Simulation summary

formula  system  functional  mean coordination bond length ⟨Rh–N(amine)⟩ [Å]  average Rh–Ow bond distance [Å]  number of solute–H···OH₂ hydrogen bonds to the outer waters  total number of HBs accepted from the outer solvating waters
aqueous-phase [Rh(NH2OH)(H2O)5]3+  octahedral, singlet, ligand bound by 1 amine N, protonated at O on N; ligand, in any protonation state: hydroxylamine  B3LYP-D4/C-PCM with 12 explicit outer waters  2.044  2.061  11  4